Within PBEsol, ScIn3N4 (P-43m) is found to have a formation energy from the elements of -0.4 eV atom⁻¹. CdSnAsSb (R3m) was studied in PBEsol, where its density of states within about 0.2 eV of the Fermi energy equals 0.080 states/eV per atom, its G<sub>VRH</sub> equals 17.17 GPa, its polycrystalline Young's modulus (Hill) equals 45.72 GPa, its second-order elastic constant C<sub>11</sub> equals 80.24 GPa, its second-order elastic constant C<sub>12</sub> equals 40.65 GPa and its second-order elastic constant C<sub>13</sub> equals 23.78 GPa. PtSn (No. 198) was studied in r2SCAN, where its formation energy from the elements equals -0.4 eV atom⁻¹. As measured, PtSn (NiAs type, P63/mmc) has a formation enthalpy of -117 kJ/mol (298 K). Within HSE06, Co<sub>2</sub>NiIn<sub>3</sub> (No. 12) is found to have a calculated band-gap energy of 0.0 eV. Within PBEsol, CaCu2SiS4 (I-42m) (+0.8% uniaxial strain along [100]) (remark: without LO-TO splitting) is found to have a highest optical phonon frequency at Γ of 510 cm⁻¹. Within r2SCAN, LaPdGaAl (No. 160) is found to have a phonon-limited basal-plane resistivity at 300 K of 24.98 μΩ·cm, a 300 K lattice-scattering resistivity along c of 83.77 μΩ·cm, an EPC constant λ of 0.463 and an electronic MFP λ<sub>e</sub> (T = 300 K) of 5.740 nm. MgRh<sub>5</sub> (No. 189) (+2% isotropic strain within the (0001) plane) was studied in HSE03, where its density of states within about 0.2 eV of the Fermi energy equals 0.776 states/eV per atom, its E(ε) − E(0) equals 13.71 meV per atom and its half-trace of the in-plane stress tensor (compression negative) equals 7.588 GPa. Bi2SeO6 (Ccce) was studied in r2SCAN+D4, where its static ε<sub>r</sub> equals 43. Within r2SCAN+rVV10, YCo<sub>2</sub>SiAs (No. 107) is found to have a density of states within about 0.2 eV of the Fermi energy of 0.433 states/eV per atom, a spin polarization around the Fermi energy of 9.27 % and a highest spin moment of any atom of 0.790 Bohr magnetons. ordered In<sub>0.25</sub>Ga<sub>0.75</sub>P<sub>0.5</sub>As<sub>0.5</sub> (No. 160) was studied in DD-r2SCANH, where its calculated lowest direct band-gap energy E<sub>dir</sub> equals 1.065 eV. ordered Al<sub>0.5</sub>Ga<sub>0.5</sub>O (No. 44) was studied in r2SCAN+D3(BJ)-ATM (remark: doubtful: the cell and its end members may not have kept one structure), where its enthalpy of mixing ΔH<sub>mix</sub> from the Immm end members GaO and AlO equals -56.83 meV per atom. Ti<sub>2</sub>Nb (No. 63) was studied in r2SCAN, where its formation energy from the elements equals 0.1 eV atom⁻¹. Within SG4, sodium telluride (No. 129) is found to have a formation energy from the elements of -0.8 eV atom⁻¹. Experimentally, Na2Te (II) has a formation enthalpy of -84 kcal/mol. Within HSE06, InYScAl (No. 216) is found to have an average volume per atom of 23 Å³/atom. Within PBEsol, ordered K<sub>0.5</sub>Li<sub>0.5</sub>InSe<sub>2</sub> (No. 82) (remark: doubtful: two programs disagree under PBEsol) is found to have a hole conductivity effective mass (directional harmonic mean) of 0.853 m_0. Zr<sub>3</sub>Ti<sub>3</sub>Ge<sub>2</sub>As (No. 189) was studied in HISS, where its average volume per atom equals 18 Å³/atom.